compound; symmetry; theory; result
Ag2ZnRuO4 (silver zinc ruthenium oxide); No. 51; r2SCAN; mean atomic volume 13 A^3/atom
YSc3O6 (yttrium scandium oxide); No. 146; r2SCAN; net spin moment 0.0 μB per atom